r2SCAN predicts that a Zn atom (bonded to 4 O; to 5 O without the defect; 3.41 Å from the defect) at interstitial H (charge -1; as a hydroxyl; nearest metals Ga at 2.4 Å, Ga at 2.4 Å, Zn at 2.5 Å, In at 3.1 Å and In at 3.2 Å) in amorphous InGaZnO4 generated with a cooling rate of 3 K/ps (remark: not checked against measurements; a learned potential made the glass; metals trap two of the electrons, and in HSE06 such forms are almost never as stable as charge +1; includes a lasting rearrangement of the glass; without the cell's charged background, about 0.2 eV higher per unit of positive charge; with the core hole its sign may differ) has an initial-state Zn 1s binding-energy shift (relative to its element's mean in the defect-free film) of 0.12 eV and an initial-state Zn 1s binding-energy shift (relative to the same atom without the defect) of -0.05 eV.